First-principles data

Q: What does transition-state theory on r²SCAN+rVV10 give for the reaction La-O-H* + ZnEt2 → La-O-ZnEt* + C2H6 (next cycle's ligand exchange; following O-H* + LaCp3 → O-La(C5H5)2* + CpH and then O-La(C5H5)2* + H2O → O-La(C5H5)(OH)* + CpH and then O-La(C5H5)(OH)* + H2O → O-La(OH)2* + CpH; the grafted La is bonded to two O and two OH of the surface) on α-cristobalite SiO2(101) with 4.9 single silanols per nm² (1.63 nm² cell) (remark: this method missed its lab check on barriers; a higher saddle may lie on the way; other bonds change too; the starting surface has a lower form)?
A: The log10(k/s⁻¹) from the adsorbed state at 100 °C is 5.9, the log10(k/s⁻¹) from the adsorbed state at 200 °C is 7.4, the log10(k/s⁻¹) from the adsorbed state at 300 °C is 8.4 and the log10(k/s⁻¹) from the adsorbed state at 400 °C is 9.1.